formula	space group	system	method	remark	result
MnAl₂Ge₂	P3̄m1	-	r²SCAN	-	mass per unit volume 4.50 g/cc; energy above the lowest-energy combination of other phases 164 meV per atom; cohesive energy (E_coh) 3.63 eV per atom; D(EF) 0.14 per eV per atom
Ti₂SnO₅	C2/c	-	r²SCAN+rVV10	-	mass per unit volume 4.84 g/cc; energy above the lowest-energy combination of other phases 29 meV per atom; cohesive energy (E_coh) 6.32 eV per atom
La2V5Sb3	Cmcm	-	r²SCAN+rVV10	-	mass per unit volume 6.73 g/cc; energy above the lowest-energy combination of other phases 160 meV per atom; cohesive energy (E_coh) 4.72 eV per atom; D(EF) 0.55 per eV per atom
Ag₄Hg₃Sn₂Se₉	P1	-	derived from G0W0@HSE06	-	ΔEg (G₀W₀ − HSE06) 0.26 eV
Cr2C	P-3m1	-	r²SCAN	-	G-modulus 133 GPa; elastic modulus (E) 307 GPa
FeAl₂Sb₃	P3m1	-	r²SCAN	-	ΔEf 0.0 eV per atom
NaCaCoF₆	P3̄1c	-	r²SCAN+U	the magnetic order is undecided	largest local moment 3.16 Bohr magnetons; magnetisation μ0M 0.00 T; magnetic energy difference ΔE = E_other − EFM (lowest-energy other order) -0.5 meV per magnetic atom
CoGaNbO₆	C2	-	r²SCAN+U	-	ΔEf -1.9 eV per atom
Li₁₁MgFe₁₂Se₁₂S₁₂	C2	-	r²SCAN+rVV10	-	mass per unit volume 3.46 g/cc; energy above the lowest-energy combination of other phases 20 meV per atom; cohesive energy (E_coh) 3.93 eV per atom; D(EF) 0.25 per eV per atom
ZnGaON	Pmc21	-	AFQMC on cohesion (against r²SCAN)	-	AFQMC correction to the cohesive energy 0.05 eV per atom
Sr₃VSb₃	C2/m	-	r²SCAN	the magnetic order is undecided	largest local moment 2.24 Bohr magnetons; magnetisation μ0M 0.00 T; absolute spin polarisation at the Fermi level 0.00 %; magnetic energy difference ΔE = E_other − EFM (lowest-energy other order) -2 meV per magnetic atom
Ni₃GaAl	C2/m	-	r²SCAN	-	ΔEf -0.5 eV per atom
AcAs	Pm3̄m	-	r²SCAN+rVV10	-	magnetic moment per atom 0.0 Bohr magnetons per atom
La₂Re₃O₉	Imma	-	HSE	-	computed energy band gap 2.3 eV
Mn₂GaSi	C2/m	-	r²SCAN	the magnetic order is undecided	largest local moment 3.42 Bohr magnetons; magnetisation μ0M 0.00 T; absolute spin polarisation at the Fermi level 0.00 %; magnetic energy difference ΔE = E_other − EFM (lowest-energy other order) -35 meV per magnetic atom
Tl2TeO6	Pbcn	-	r²SCAN+rVV10	-	volume per atom 13 Å³/atom
ScHgAl	F4̄3m	(100) facet	r²SCAN	-	specific surface energy 1.4 J/m2
Mg₃NiMo₄N₈	P6₃/mmc	-	r²SCAN	-	largest local moment 1.50 Bohr magnetons; magnetisation μ0M 0.00 T; magnetic energy difference ΔE = E_other − EFM (lowest-energy other order) -14 meV per magnetic atom
NaLi₂B₃C₃	Pnma	-	the RPA on formation and cohesion (on r²SCAN's orbitals)	-	E_f (RPA) -0.35 eV per atom; cohesive energy in the random-phase approximation 5.01 eV per atom
Ni₇Mn₈O₂₄	P3	-	HSE	-	magnetic moment per atom 0.2 Bohr magnetons per atom
Tm₂BeSi₃	Fmmm	-	r²SCAN	-	volume per atom 17 Å³/atom
Be₂₃Si₅N₂₂	Pmm2	-	HSE	-	computed direct band gap 4.13 eV
Pt₂Se	P1̄	-	r²SCAN+rVV10	-	mass per unit volume 14.72 g/cc; energy above the lowest-energy combination of other phases 21 meV per atom; cohesive energy (E_coh) 5.23 eV per atom; D(EF) 0.45 per eV per atom
BaMgCo₄P₄	P4/mmm	-	r²SCAN+rVV10	-	bulk elastic modulus 112 GPa
TiNb3B8	P6/mmm	(20-21) surface	r²SCAN	-	work function Φ 4.4 eV
MnFe2Ni9	P-3m1	-	r²SCAN	-	volume per atom 11 Å³/atom
Nb2MnC2	P-3m1	double counting: fixed, bands: pbesol, kelvin: 600	PBEsol+DMFT at 600 K with a fixed double counting, paramagnetic	-	energy gap from paramagnetic DMFT 0.0 eV; max. long-lived local moment mz (DMFT, PM phase) 1.87 Bohr magnetons; largest DMFT instantaneous local moment m_inst along the spin quantisation axis 2.58 Bohr magnetons
TlBiSe2	Fd-3m	(210) surface	r²SCAN+rVV10	-	specific surface energy 0.4 J/m2
hafnium dinitride	I4/mcm	-	r²SCAN	-	magnetic moment per atom 0.0 Bohr magnetons per atom
Y₂Cr₃Sn₅	Pmmn	-	r²SCAN	-	computed energy band gap 0.0 eV
KSbO3-type La₃Ir₃O₁₁	-	-	r²SCAN	-	G-modulus 57 GPa; elastic modulus (E) 153 GPa
Ca₂PN₃	Cmce	-	r²SCAN	-	volume per atom 13 Å³/atom